DFT results

TaMnNi6 (P4/mmm)
functional: rVV10
V/N: 12.1 Å^3/atom